First-principles data

PtB (R-3m) / rev-vdW-DF2 / enthalpy of formation -0.2 eV/atom
NiTa2O6 (P42/mnm) / WC (remark: doubtful: it includes the strain energy of another functional's geometry) / enthalpy of formation -2.4 eV/atom
Ge3SSe2Te3 (P3m1) / HSE06 (remark: doubtful: it includes the strain energy of another functional's geometry) / enthalpy of formation 0.0 eV/atom
NbW3Se5Te3 (P3m1) / LDA (remark: doubtful: it includes the strain energy of another functional's geometry) / enthalpy of formation -0.4 eV/atom
YAgCuSn (F-43m) / PBEsol / enthalpy of formation -0.4 eV/atom
PbAg2SnS4 (I222), I222 polymorph 1 as the starting model / r2SCAN / enthalpy of formation -0.4 eV/atom
C8H21NO4S (P-1) / LDA (remark: doubtful: it includes the strain energy of another functional's geometry) / enthalpy of formation -0.5 eV/atom
Ru2Si3 (P-3m1) / r2SCAN / enthalpy of formation -0.4 eV/atom
CsHP2MoO9 (P21/c) / WC (remark: doubtful: it includes the strain energy of another functional's geometry) / enthalpy of formation -2.1 eV/atom
TiCr2Ag9 (P4/mmm) / AM05 (remark: doubtful: it includes the strain energy of another functional's geometry) / enthalpy of formation 0.3 eV/atom
C13H9BrN2O2Se (P21/c) / rVV10 / enthalpy of formation -0.1 eV/atom
Ti2RuNi2Si5 (I4mm), I4mm-type order, 56% pairs of dissimilar atoms / HSE06 (remark: doubtful: it includes the strain energy of another functional's geometry) / enthalpy of formation -0.5 eV/atom
La2Ag3Pd (Pmm2) / PBEsol / enthalpy of formation -0.4 eV/atom
RuAl2Mo2C5 (R3m) / SevenNet-0 (machine-learned potential) / enthalpy of formation 0.3 eV/atom
Ga4NP2Sb (P3m1) / r2SCAN+rVV10 (remark: doubtful: it includes the strain energy of another functional's geometry) / enthalpy of formation -0.2 eV/atom
EuAg2Ga2 (I4/mmm) / r2SCAN / enthalpy of formation -0.4 eV/atom